First-principles data

Compound & Case & Method & Remark & Result \\
\hline
amorphous 10:1:1 indium-gallium-zinc oxide & In atom (bonded to 6 O; 3.35 Å from the defect) at an O vacancy with one H 2.1 Å away (charge -1; as H on metal; the missing O was bonded to 3 In and 1 Zn; the metals nearest to the vacant site are In at 1.6 Å, In at 1.8 Å, Zn at 2.4 Å, In at 2.8 Å and In at 3.5 Å) & LAK on r²SCAN geometries & such values missed their lab check, which had only other elements; a learned potential made the glass; it may ionize in a larger cell; metals trap two of the electrons, and in HSE06 such forms are almost never as stable as charge +1 & C_Q(¹¹⁵In) -235 MHz \\
amorphous In-Ga-O with In:Ga = 1:2 & In atom (bonded to 5 O at 2.07 to 2.27 Å), quenched structure 7, no defects & r²SCAN with semicore states & such values missed their lab check, which had only other elements; a learned potential made the glass & C_Q(¹¹⁵In) 332 MHz \\
amorphous 3:1:1 indium-gallium-zinc oxide & In atom (with a share of the trapped electrons; neighbours O at 2.14, 2.15, 2.16 and 2.25 Å; nearest metal Zn at 2.55 Å; 2.93 Å from the defect) at interstitial H (charge -1; as a hydroxyl; nearest metals Ga at 2.5 Å, In at 2.7 Å, Ga at 2.7 Å, In at 2.9 Å and Ga at 3.1 Å) & r2SCAN meta-GGA & such values missed their lab check, which had only other elements; a learned potential made the glass; it may ionize in a larger cell; metals trap two of the electrons, and in HSE06 such forms are almost never as stable as charge +1; includes a lasting rearrangement of the glass & C_Q(¹¹⁵In) -139 MHz; asymmetry parameter of the nuclear quadrupole interaction 0.16 \\
amorphous In-Zn-O with In:Zn = 5:1 & In atom (bonded to 5 O; 3.52 Å from the defect) at interstitial H (charge +1; as a hydroxyl; nearest metals Zn at 2.4 Å, In at 2.6 Å, Zn at 2.7 Å, In at 2.7 Å and In at 2.8 Å) & HSE06 on r²SCAN geometries & such values missed their lab check, which had only other elements; a learned potential made the glass & C_Q(¹¹⁵In) -187 MHz \\
amorphous In-Zn-O with In:Zn = 1:2 & In atom (bonded to 5 O; to 6 O without the defect; 2.36 Å from the defect) at an O vacancy (charge +2; the missing O was bonded to 2 In and 2 Zn; nearest metals In at 2.4 Å, In at 2.4 Å, Zn at 2.5 Å, Zn at 2.5 Å and Zn at 2.8 Å) & r2SCAN meta-GGA & such values missed their lab check, which had only other elements; a learned potential made the glass; includes a lasting rearrangement of the glass & C_Q(¹¹⁵In) -221 MHz; asymmetry parameter of the nuclear quadrupole interaction 0.46 \\
amorphous 3:2:1 indium-gallium-zinc oxide & In atom (bonded to 5 O at 2.06 to 2.40 Å), quenched structure 6, no defects & r²SCAN with semicore states & such values missed their lab check, which had only other elements; a learned potential made the glass & C_Q(¹¹⁵In) 149 MHz \\
amorphous In-Ga oxide (In:Ga = 1:1) & In atom (bonded to 5 O at 2.01 to 2.45 Å), defect-free, quenched sample 7 & LAK on r²SCAN geometries & such values missed their lab check, which had only other elements; a learned potential made the glass & C_Q(¹¹⁵In) -276 MHz \\
amorphous 5:1:3 indium-gallium-zinc oxide & In atom (bonded to 6 O at 2.13 to 2.37 Å), quenched structure 6, no defects & LAK on r²SCAN geometries & such values missed their lab check, which had only other elements; a learned potential made the glass; the sign means little, as η is near 1 & C_Q(¹¹⁵In) 97 MHz \\
amorphous In2O3 (a-In2O3) & In atom (with a share of the trapped electrons; neighbours O at 2.16, 2.19, 2.24, 2.28 and 2.30 Å; nearest metal In at 3.06 Å; 2.09 Å from the defect) at an O vacancy with one H 2.8 Å away (charge -1; as H on metal; the missing O was bonded to 4 In; the metals nearest to the vacant site are In at 1.8 Å, In at 2.1 Å, In at 2.1 Å, In at 2.6 Å and In at 3.7 Å) & HSE06 on r²SCAN geometries & such values missed their lab check, which had only other elements; a learned potential made the glass; it may ionize in a larger cell; metals trap two of the electrons, and in HSE06 such forms are almost never as stable as charge +1 & C_Q(¹¹⁵In) 151 MHz; asymmetry parameter of the nuclear quadrupole interaction 0.58 \\
amorphous In-Ga oxide (In:Ga = 2:1) & In atom (bonded to 5 O; to 6 O without the defect; 2.59 Å from the defect) at an O vacancy (charge 0; the missing O was bonded to 2 In and 1 Ga; nearest metals Ga at 1.6 Å, In at 2.0 Å, In at 2.6 Å, In at 3.1 Å and In at 3.4 Å) & LAK on r²SCAN geometries & such values missed their lab check, which had only other elements; a learned potential made the glass; the sign means little, as η is near 1 & C_Q(¹¹⁵In) 172 MHz \\
amorphous 1:2:1 indium-gallium-zinc oxide & In atom (bonded to 5 O; 2.97 Å from the defect) at interstitial H (charge +1; as a hydroxyl; nearest metals In at 2.6 Å, Zn at 2.7 Å, In at 2.8 Å, Zn at 2.9 Å and In at 3.0 Å) & r2SCAN meta-GGA & such values missed their lab check, which had only other elements; a learned potential made the glass; the sign means little, as η is near 1 & C_Q(¹¹⁵In) -261 MHz; asymmetry parameter of the nuclear quadrupole interaction 0.97 \\
amorphous In-Zn-O with In:Zn = 1:1 & In atom (bonded to 6 O at 2.13 to 2.27 Å), quenched structure 6, no defects & r²SCAN with semicore states & such values missed their lab check, which had only other elements; a learned potential made the glass & C_Q(¹¹⁵In) -91 MHz \\
amorphous In-Ga-Zn oxide (In:Ga:Zn = 4:1:1) & In atom (with a share of the trapped electrons; neighbours O at 2.10, 2.13, 2.30 and 2.34 Å; nearest metal In at 3.08 Å; 1.76 Å from the defect) at an O vacancy (charge 0; the missing O was bonded to 4 In; nearest metals In at 1.8 Å, In at 2.0 Å, In at 2.4 Å, In at 2.7 Å and In at 3.6 Å) & HSE06 on r²SCAN geometries & such values missed their lab check, which had only other elements; a learned potential made the glass; it may ionize in a larger cell; the sign means little, as η is near 1 & C_Q(¹¹⁵In) 165 MHz; asymmetry parameter of the nuclear quadrupole interaction 0.66 \\
amorphous InGaZnO4 (cooled at 3 K/ps) & In atom (bonded to 4 O; to 5 O without the defect; 2.40 Å from the defect) at an O vacancy holding one H (charge +1; as H on metal; the missing O was bonded to 2 In and 2 Zn; nearest metals Zn at 1.9 Å, In at 2.0 Å, Zn at 2.3 Å, In at 2.4 Å and Ga at 3.4 Å) & LAK on r²SCAN geometries & such values missed their lab check, which had only other elements; a learned potential made the glass & C_Q(¹¹⁵In) 337 MHz \\
amorphous In-Ga oxide (In:Ga = 3:1) & In atom (bonded to 6 O; 2.60 Å from the defect) at interstitial H (charge +1; as a hydroxyl; nearest metals Ga at 2.5 Å, In at 2.5 Å, In at 2.6 Å, In at 2.6 Å and In at 3.1 Å) & r2SCAN meta-GGA & such values missed their lab check, which had only other elements; a learned potential made the glass & C_Q(¹¹⁵In) -212 MHz; asymmetry parameter of the nuclear quadrupole interaction 0.62 \\
amorphous In-Ga-Zn oxide (In:Ga:Zn = 2:1:2) & In atom (bonded to 6 O; 2.74 Å from the defect) at interstitial H (charge +1; as a hydroxyl; nearest metals Ga at 2.5 Å, Ga at 2.5 Å, Zn at 2.6 Å, In at 2.7 Å and In at 2.7 Å) & HSE06 on r²SCAN geometries & such values missed their lab check, which had only other elements; a learned potential made the glass; includes a lasting rearrangement of the glass & C_Q(¹¹⁵In) -214 MHz \\
amorphous In-Zn-O with In:Zn = 1:3 & In atom (bonded to 4 O; 3.71 Å from the defect) at interstitial H (charge -1; as H on metal; nearest metals Zn at 1.6 Å, Zn at 1.7 Å, Zn at 2.8 Å, Zn at 3.1 Å and Zn at 3.2 Å) & LAK on r²SCAN geometries & such values missed their lab check, which had only other elements; a learned potential made the glass; usually not the lowest form at this charge; includes a lasting rearrangement of the glass & C_Q(¹¹⁵In) 228 MHz \\
amorphous In-Ga-Zn oxide (In:Ga:Zn = 2:3:1) & In atom (bonded to 6 O at 2.11 to 2.29 Å), defect-free, quenched sample 3 & r²SCAN with semicore states & such values missed their lab check, which had only other elements; a learned potential made the glass & C_Q(¹¹⁵In) -161 MHz \\
amorphous In-Zn-O with In:Zn = 2:1 & In atom (bonded to 6 O at 2.10 to 2.28 Å), quenched structure 4, no defects & r²SCAN with semicore states & such values missed their lab check, which had only other elements; a learned potential made the glass & C_Q(¹¹⁵In) -180 MHz \\
amorphous 5:1:6 indium-gallium-zinc oxide & In atom (bonded to 6 O; 3.82 Å from the defect) at interstitial H (charge -1; as H on metal; nearest metals Zn at 1.6 Å, In at 2.0 Å, In at 3.3 Å, In at 3.3 Å and Zn at 3.4 Å) & r2SCAN meta-GGA & such values missed their lab check, which had only other elements; a learned potential made the glass; usually not the lowest form at this charge & C_Q(¹¹⁵In) 174 MHz; asymmetry parameter of the nuclear quadrupole interaction 0.34 \\
amorphous In-Ga-Zn oxide (In:Ga:Zn = 1:3:6) & In atom (bonded to 5 O; to 6 O without the defect; 2.43 Å from the defect) at an O vacancy (charge +2; the missing O was bonded to 3 In and 1 Zn; nearest metals Zn at 2.4 Å, In at 2.4 Å, In at 2.5 Å, In at 2.7 Å and In at 2.9 Å) & HSE06 on r²SCAN geometries & such values missed their lab check, which had only other elements; a learned potential made the glass; includes a lasting rearrangement of the glass & C_Q(¹¹⁵In) 249 MHz \\
amorphous 2:1:3 indium-gallium-zinc oxide & In atom (bonded to 6 O; 3.90 Å from the defect) at an O vacancy (charge +2; the missing O was bonded to 1 In and 3 Zn; nearest metals Zn at 1.9 Å, Zn at 2.1 Å, In at 2.5 Å, Zn at 2.6 Å and Zn at 3.1 Å) & r2SCAN meta-GGA & such values missed their lab check, which had only other elements; a learned potential made the glass & C_Q(¹¹⁵In) -180 MHz; asymmetry parameter of the nuclear quadrupole interaction 0.37 \\
amorphous In-Ga-Zn oxide (In:Ga:Zn = 1:4:1) & In atom (bonded to 6 O at 2.06 to 2.45 Å), defect-free, quenched sample 7 & r²SCAN with semicore states & such values missed their lab check, which had only other elements; a learned potential made the glass & C_Q(¹¹⁵In) 272 MHz \\